DFT results

rhombohedral ScCd<sub>3</sub>AlO<sub>6</sub> (R3m, no. 160) (at 16 GPa) was studied in MACE-MPA-0 (machine-learned potential), where its mean atomic volume equals 12.4 Å^3/atom.
Within LDA, cubic ordered AgI<sub>0.25</sub>Cl<sub>0.75</sub> (Pm-3m, no. 221) is found to have a transverse acoustic velocity v<sub>T</sub> in polycrystalline form of 1.352 km s⁻¹ and a Debye characteristic temperature from elastic data of 165.1 K.
Within PET-OMat-S (machine-learned potential), spinel GeSi<sub>2</sub>N<sub>4</sub> is found to have a κ<sub>l</sub>,avg (300 K) of 72.81 W/(m·K) and a κ<sub>l</sub>,avg (300 K, no isotope scattering) of 80.02 W/(m·K).
tetragonal ordered In<sub>0.2</sub>Al<sub>0.8</sub>N (I-4, no. 82) was studied in PBEsol, where its mean atomic volume equals 11.3 Å^3/atom.